According to MACE-MPA-0 (machine-learned potential), MgZn3O4 (space group P-4m2) (+4.5% uniaxial strain along [110]) has a lowest zone-center optical phonon frequency (negative if imaginary) of 101.5 cm-1.

According to LDA, GaInAsSb (space group R3m) (+1.5% uniaxial strain along [0001]) has a lowest zone-center optical phonon frequency (negative if imaginary) of 44.33 cm-1.

According to GFN1-xTB (tight binding), trigonal WMoS2Se2 (space group P3m1, trigonal) (under biaxial strain of +2% in the (0001) plane) has a lowest zone-center optical phonon frequency (negative if imaginary) of 13.33 cm-1.

At the PBEsol level, stannite-type CuZn2GaS4 shows a lowest zone-center optical phonon frequency (negative if imaginary) of 87.62 cm-1, an orientationally averaged electronic relative permittivity εr,∞ of 7.181 and a zero-frequency electronic refractive index (directional average) of 2.680.

At the SevenNet-l3i5 (machine-learned potential) level, trigonal Nb4BPSe2 (space group P-3m1, trigonal) (remark: doubtful: it relaxed to a cell whose proportions differ from the given one's by over 8%) shows a lowest zone-center optical phonon frequency (negative if imaginary) of 51.93 cm-1.

At the PBE level, cubic tin disulfide (space group Fd-3m, cubic) shows a lowest zone-center optical phonon frequency (negative if imaginary) of 61.76 cm-1.

At the r2SCAN level, tetragonal YGaAl2N4 (space group P-42m, tetragonal) shows a lowest zone-center optical phonon frequency (negative if imaginary) of 169.9 cm-1.

At the MACE-MPA-0 (machine-learned potential) level, hexagonal AuMnP (space group P-62m, hexagonal) shows a lowest zone-center optical phonon frequency (negative if imaginary) of -55.83 cm-1.